{"compound": "Sr3Sn2O5S2", "space_group": "I4/mmm", "method": "r2SCAN+rVV10", "remark": "or more", "hole mass in the heaviest direction [mₑ]": 50}